Simulation summary

crystal; symmetry; theory; result
SrAu2ZnSi; I-4m2; DFT (r2SCAN); "elastic constant (C11) 139 GPa; elastic constant (C12) 37.5 GPa; elastic constant (C13) 70.0 GPa; elastic constant (C33) 104 GPa; elastic constant (C44) 29.4 GPa; elastic constant (C66) 6.2 GPa"
MnRu3Al2; Cmmm; DFT (r2SCAN); "elastic constant (C11) 401 GPa; elastic constant (C12) 105 GPa; elastic constant (C13) 146 GPa; elastic constant (C22) 399 GPa; elastic constant (C23) 144 GPa; elastic constant (C33) 353 GPa"
ThP2; Pnma; DFT (r2SCAN); "elastic constant (C44) 51.1 GPa; elastic constant (C55) 69.5 GPa; elastic constant (C66) 81.9 GPa"
Y6Bi5Sb; C2/m; r²SCAN+rVV10; elastic constant (C46) 18.8 GPa